DFT results

According to LDA, HfO6PtSr2 (C2/m) (at 20 gigapascals) has a calculated smallest direct gap of 2.071 eV.
At the HSE level, BePb3S2Se2 (R3m) shows a calculated smallest direct gap of 2.221 eV.
At the HSE06+D3(BJ) level, C8H10P2 (P21/c) (at 1 gigapascals) shows a calculated smallest direct gap of 4.329 eV.
At the HSE level, BaHfO8Sb2 (C2/m) (-1.5% (001) biaxial strain) shows a calculated smallest direct gap of 4.469 eV, an energy relative to the unstrained cell of 3.047 meV/atom and a mean in-plane stress, positive in tension of -1.548 GPa.
At the HSE level, CdHg3Te4 (I-42m) (-1% biaxial strain in the (100) plane) shows a calculated smallest direct gap of 0.293 eV, an energy relative to the unstrained cell of 1.147 meV/atom and a mean in-plane stress, positive in tension of -0.488 GPa.
According to LDA, P2Pb3Se6 (P-3) (+2% strain applied along the [1-100] axis) has a calculated smallest direct gap of 1.233 eV.
At the r²SCAN+D3(BJ)-ATM level, C4H6O2 (P21/c) shows a calculated smallest direct gap of 3.826 eV.
According to HSE, HgZnSSe (P63mc) has a calculated smallest direct gap of 1.199 eV and a hole mass (harmonic mean over directions) of 0.266 m_e.
According to LDA (VWN), As2CdS4 (R-3m) has a calculated smallest direct gap of 0.999 eV.
According to MS2, Al3GaO4 (C2) has a calculated smallest direct gap of 3.058 eV.
According to GLLB-SC, In2TaNbO8 (P2) (-1.2% biaxial strain in the (010) plane) has a calculated smallest direct gap of 6.154 eV.
According to GW (G0W0@r²SCAN), F8Ga2Hf (C2/m) has a calculated smallest direct gap of 7.430 eV.